DFT results

Compound & Space group & System & Functional & Nearest-neighbour Re–O distance, charge state +1 [Å] & Re off-site displacement, q = +1 [Å] & Nearest-neighbour Re–O distance, charge state 0 [Å] & Re off-site displacement, q = 0 [Å] & Nearest-neighbour Re–O distance, charge state -1 [Å] & Re off-site displacement, q = -1 [Å] \\
\hline
rhombohedral lanthanum aluminium oxide & No. 167 & Re dopant on an Al site (Re_Al) & r2SCAN meta-GGA & 1.99 & 0.00 & 2.03 & 0.00 & 2.05 & 0.00 \\